Computed values

zincblende tin monosulfide
functional: GGA-PBEsol
energy relative to the Pnma structure: 371.1 meV/atom

HfTiN (Cmmm), +2.4% uniaxial strain along [001]
functional: GGA-PBEsol
lattice constant a: 6.924 Å
lattice constant b: 7.432 Å
lattice constant c: 3.194 Å
density: 9.712 g/cm³
mean distance to the nearest neighbour: 2.116 Å
shortest distance from Ti to its first shell of neighbours: 2.084 Å

monoclinic lithium zirconate, +3% biaxial strain in the (001) plane
functional: MACE-MPA-0+D3(BJ) (machine-learned potential)
energy relative to the unstrained cell: 12.39 meV/atom
mean in-plane stress, positive in tension: 6.216 GPa

Hf3Zr3Ge2O16 (C2)
functional: GGA-PBEsol
remark: doubtful
mean electron effective mass: 1.37 electron masses

Mg5Co9P7 (P-6)
functional: GGA-PBE
remark: doubtful: the cell isn't fully relaxed
density of states within about 0.4 eV of the Fermi level: 0.680 states/eV per atom

CdMn2SnO6 (P-3m1)
functional: LDA
remark: doubtful: it includes the strain energy of another functional's geometry
formation energy: -1.64 eV per atom

Rb4TiPtH12 (P-3m1)
functional: PET-MAD-S 1.6+D3(BJ) (machine-learned potential)
volume: 15.3 Å³ per atom

Cd2B2O5 (P-1)
functional: PBE+D3
theoretical smallest direct gap: 2.502 eV

MnCr2S4 (C2/m)
functional: GGA-PBEsol
lattice constant a: 12.43 Å
lattice constant b: 3.412 Å
lattice constant c: 5.927 Å
density: 4.313 g/cm³
mean distance to the nearest neighbour: 2.346 Å
β of the conventional cell: 118.4 °

La2NiSiO6 (P4/mmm)
functional: HSEsol
remark: not the ground state
largest spin moment on one atom: 1.717 μB

Bi2Sb2Se3Te3 (R3m), -1% uniaxial strain along [11-20]
functional: PBE+D3(BJ)
theoretical band gap: 0.22 eV

TaNbP2 (Imm2), +3% shear strain between [010] and [100]
functional: GGA-PBE
mean distance to the nearest neighbour: 2.512 Å
shortest distance from Ta to its first shell of neighbours: 2.511 Å
longest distance from Ta to its first shell of neighbours: 2.579 Å